1. Hf2SSeTe4Zr (space group Cm): rev-vdW-DF2 volume 28 Å³ per atom
2. TlSe (space group P63/mmc): PBE+D3(BJ) (remark: doubtful: it includes the strain energy of another functional's geometry) formation energy -0.2 eV per atom [measured: TlSe (I4/mcm): formation enthalpy -61.3 kJ/mol (298 K)]